Calculated properties

Calculations on ScPSe<sub>3</sub>S [P-1, No. 2] with r2SCAN+rVV10 yield a band center ε_3p − E<sub>VBM</sub> of occupied S states of -2.47 eV. With r2SCAN+rVV10, we obtain for Cs<sub>2</sub>CaSnBr<sub>6</sub> [Fm-3m, No. 225] a band center ε_4p − E<sub>VBM</sub> of occupied Br states of -2.07 eV.